Simulation summary

Compound & System & Functional & Remark & Thermodynamically stable charge state with the Fermi level at the Si valence band maximum [e] & Charge state of lowest formation energy at the Si conduction band minimum [e] \\
\hline
vacant Si site near the SiO$_2$/Si(001) interface (structural model 3) & 8.8 Å deep on the Si side of interface 2, 4 Si bonds at the site & TASK & one site in one model; shallow levels aren't counted; a nearby site is lower; a lower state of another sort isn't counted; the defect moves or rebonds away from this site; the carrier is trapped on other atoms nearby & 0.00 & -2 \\